DFT results

## Sn2SiGe2 (space group R3m), at 8 GPa
HISS results
calculated E_gap: 0.00 eV